GAM gives a (100)-oriented slab of InIr2Ca2 (about 10 Å thick (on the ordered crystal's own axes), with Ba for the outermost Ca) an average DOS within approximately ±0.2 eV of the Fermi level of 0.619 states/eV per atom.
PBEsol gives the (010) facet of PdLa3Ge3 (space group Imm2, No. 44) (10.8 Å film) an average DOS within approximately ±0.2 eV of the Fermi level of 0.945 states/eV per atom.